Computed values

Crystal & Space group & System & Method & Remark & Result \\
\hline
underdense amorphous InGaZnO4 of density 5.24 g/cm³ & - & Ga atom (bonded to 4 O; 2.70 Å from the defect) at interstitial H (charge +1; as a hydroxyl; nearest metals In at 2.6 Å, Zn at 2.6 Å, Ga at 2.7 Å, In at 2.8 Å and Zn at 2.8 Å) & HSE06 on r2SCAN geometries & such values missed their lab check; a learned potential made the glass; the sign means little, as η is near 1 & ⁷¹Ga quadrupole coupling constant (C_Q) 16.4 MHz \\
α-cristobalite SiO2(101) with 4.9 single silanols per nm² & - & C atom (in CH3Cl2HfO; bonded to 3 H and O) of the adsorbed product of the step O-HfCl3* + MeOH → O-HfCl2(OMe)* + HCl (earlier: HfCl4 binds at O-H and loses Cl as HCl), coverage 0.61 per nm² & HSE06 ΔSCF on r2SCAN+rVV10 geometries & not checked against measurements; the product may have lower forms & BE(C 1s) − BE(1s of C bonded to 3 H and O in gaseous MeOH) -0.50 eV \\
dissociation step *SiH(CH3)2 → *SiHCH3 + *CH3 on the (110) facet of Mo & - & - & RPBE//rev-vdW-DF2 & not checked against measurements & reaction energy E_rxn, non-interacting separate adsorbates -0.55 eV \\
monoclinic hafnium(IV) oxide & P2_1/c & Br dopant on an O site, Wyckoff position 4e, coordinated by 3 Hf and 1 O at 2.19 Å on average, chemical potentials chosen to minimize the formation energy, μ_Br = -1.93 eV and μ_O = -5.57 eV referenced to the elements & r2SCAN with HSE06 band edges & not converged with the cell's size; not checked against measurements & formation energy in the +1 charge state with the Fermi level at the valence band maximum -0.58 eV; formation energy in the -1 charge state with the Fermi level at the valence band maximum 10.06 eV; defect formation energy with E_F halfway between the VBM and CBM 2.26 eV \\
bare Ru(0001) slab & - & O atom (bonded to C and Al, and to Ru of the surface) of intact adsorbed AlMe2(OiPr), surface coverage 0.99 nm⁻² & RPBE ΔSCF on r2SCAN+rVV10 geometries & its lab check passed, but had no case like this; at best metastable, as a reacted form is lower & O 1s binding energy (referenced to the Fermi level, calibrated to one measured line) 531.37 eV \\
molecule of O2 occupying an interstice in an amorphous oxide of In and Zn in the atomic ratio 2:1 & - & at a site beside a void where it rests at charge 0 as a triplet O2 molecule, with O bonded to Zn at 2.20 Å, and O bonded to Zn at 2.22 Å, Fermi level at the conduction band minimum, against O2 gas & DD-PBE0 & a learned potential made the glass; not checked against measurements, and a related check on crystals missed; without dispersion; one site in one model & defect formation energy, q = 0 1.45 eV; defect formation energy, q = -2 -0.65 eV \\